With r²SCAN+rVV10, we obtain for the reaction Si-O + HBr → Si-Br + H-O of one molecule with one Si-O bond in amorphous Si₃₆F₈O₆₈ representing fluorosilicate glass (SiOF) with 7 at.% F (scission of a representative 1.62 Å bond, with 4 O around the attacked silicon and 2 Si subtending 142° at the leaving oxygen) (remark: this method missed its lab check on reaction energies; the glass is a bond-switching model) an overall reaction energy from the free gas molecule and guest-free glass to the product (negative if downhill) of 1.20 eV.
Calculations on Hf(NMe2)4 adsorbed on bare IrO2(110) (coverage 0.83 per nm², reacted: split into HfC8H23N4 (on Ir and O) and H (on Ir), 1 C-H bond opened) with rev-vdW-DF2 (remark: the same calculation in r2SCAN+rVV10 missed its lab check; the thin slab distorts) yield a reaction energy for chemisorption from the gas, with reaction at the surface (negative = exothermic) of -6.67 eV.
Calculations on the reaction Hf-O + NH3 → Hf-NH2 + H-O of one molecule with one Hf-O bond in a-Hf₂Si₂O₅N₂ (at one 1.89 Å bond picked as typical, with the attacked Hf bonded to 3 O and 2 N, and the leaving O to 1 Si and 1 Hf at an angle of 157° to the bond) with transition-state theory on r²SCAN+rVV10 (remark: not checked against measurements; a learned potential made the glass; the search is unsure in glasses with a metal; the attacked bond doesn't fully break; no tunnelling or back reaction) yield an intrinsic rate constant at 400 °C with the molecule in place at the bond (log10 of the value in s⁻¹) of -5.4, a log10 per-bond rate (s⁻¹, equilibrated with 1 bar of gas, 400 °C) of -9.0, an intrinsic rate constant at 900 °C with the molecule in place at the bond (log10 of the value in s⁻¹) of 2.4 and a log10 per-bond rate (s⁻¹, equilibrated with 1 bar of gas, 900 °C) of -2.8.
Calculations on adsorbed SiH₃CH₃ on tetragonal MoSi₂(112) (Si termination, 12.1 O/nm² preadsorbed) (lateral cell area: 1.24 nm²) with rev-vdW-DF2 (remark: the surface itself rearranges; the layer has a lower arrangement that the search missed; may include a further rebuilding of the surface) yield a sum of net atomic Bader charges over the adsorbate of 0.07 e, a change in surface work function after adsorption of -0.83 eV and a highest adsorbate normal-mode frequency (harmonic approximation) of 3040 cm⁻¹.